Calculated properties

When a (1 0 0)-oriented surface of ordered Sr₃In₀.₅Al₀.₅ in I4/mmm, tetragonal (5.7 Å slab) is calculated with PET-OMat-S (machine-learned potential), the surface formation energy is 0.34 J/m^2.
We ran DFT (r2SCAN) on Sc8AlIn3Se4 in R-3m and found that its density of states within about 0.4 eV of the Fermi energy is 0.454 states/eV per atom.
When Hᵢ× in NiPt₉Si₅ in I4̄m2, tetragonal (relative to the pure elements, supercell of 30 atoms) is calculated with hybrid DFT (HSE06) (remark: doubtful: it includes the strain energy of another functional's geometry), the ΔEf is 1.41 eV.
When Hg_Al (site 6 of 6) in Al₆Cu₃Co in P3m1, trigonal (site fraction 1/18) is calculated with DFT-PBEsol (remark: doubtful), the ΔE_sub is 0.82 eV.
We ran DFT (r2SCAN) on a (1 0 0)-oriented surface of FeRuLaP₂ in I4̄m2, tetragonal (3.9 Å slab) and found that its spin polarization around the Fermi energy is -23.88 % and its largest on-site spin moment is 2.114 μB.
When Nb substituting for Ti in B19 TiPd in Pmma (1 in 16) is calculated with r2SCAN+SOC (remark: doubtful: it includes the strain energy of another functional's geometry), the ΔE_sub is 0.59 eV.
When Ti4Co7Ge6 in Im-3m is calculated with DFT-PBEsol, the density of states within about 0.4 eV of the Fermi energy is 0.767 states/eV per atom.
We ran hybrid DFT (HSE06) on V_Pt× in Pt₃Hf₅ in P6₃/mcm, hexagonal (supercell of 32 atoms, under platinum-rich conditions) (remark: doubtful: it includes the strain energy of another functional's geometry) and found that its ΔEf is 4.59 eV.
We ran BLYP on V_Al× (site 3 of 4) in Al₂In₂N₃As in Pm, monoclinic (32-site supercell) (remark: doubtful) and found that its density of states within about 0.4 eV of the Fermi energy is 0.194 states/eV per atom.
We ran GAM on a neutral Se interstitial in Sc6PtSe2 in P-62m (27-atom cell, from the pure elements) (remark: doubtful: it includes the strain energy of another functional's geometry) and found that its ΔEf is 1.97 eV.
We ran DFT (LDA) on Cl_S in Al₂SSe₂ in I4₁md, tetragonal (site fraction 1/6) and found that its theoretical gap between the highest occupied and lowest unoccupied levels is 0.000 eV.
We ran DFT-PBEsol on the (001) surface of Ti2Ta2Nb2C3 in C2/m (7.2 Å film) and found that its electron work function is 4.58 eV.
When a (0 1 0)-oriented surface of AlIn₂Sb₃ in Cm, monoclinic (5.8 Å slab) is calculated with hybrid DFT (HSE06) (remark: doubtful: it includes the strain energy of another functional's geometry), the surface formation energy is 0.18 J/m^2.
We ran SevenNet-0 (machine-learned potential) on GaIn₂Rh₂La₃ in Amm2, orthorhombic and found that its average volume per atom is 25.5 Å3/atom.
We ran DFT (r2SCAN) on the (110) surface of MnPt2Al in P4/mmm (4.0 Å film) (remark: not the ground state) and found that its electron work function is 4.72 eV.
When Bi_Ni (site 1 of 2) in Ni₄BaO₈ in R3̄m, rhombohedral (dopant: Bi, 6.25%) is calculated with hybrid DFT (HSE06), the net spin magnetisation per cell is 9 μB and the largest on-site spin moment is 0.883 μB.
We ran hybrid DFT (HSE06) on a (112̄0)-oriented surface of ordered Cd₀.₈Zn₀.₂S in R3m, rhombohedral (8.1 Å slab) and found that its E_vac − E_CBM is 3.87 eV.
When the (010) surface of Pt3Cu2In in Cmmm (18.1 Å film) is calculated with hybrid DFT (HSE06), the theoretical bandgap is 0.00 eV.
When V_Mo× in Mo₂Ta₃ in R3̄m, rhombohedral (35-site supercell) is calculated with DFT (r2SCAN), the average outward breathing displacement of the defect's nearest neighbours is -0.065 Å and the largest displacement magnitude among host-lattice atoms is 0.120 Å.
We ran WC on a (1 1 0)-oriented surface of AgPtY₂ in P4/mmm, tetragonal (7.4 Å slab) and found that its electron work function is 2.72 eV.
When C_Se (site 2 of 3) in Cu₃PSe₄ in Pmn2₁, orthorhombic (site fraction 1/16) is calculated with MACE-MPA-0 (machine-learned potential), the ΔE_sub is 2.25 eV.
We ran r2SCAN+D3(BJ) on CrTe₂I in C2/m, monoclinic and found that its largest on-site spin moment is 3.290 μB.
When the (101) surface of Y5CuGa4 in P4/mmm (6.8 Å film) is calculated with DFT-PBEsol, the surface formation energy is 1.35 J/m^2.
We ran DFT (r2SCAN) on Rb3Li3ZnCd2S6 in F222 and found that its electron effective mass m* is 0.27 m_e.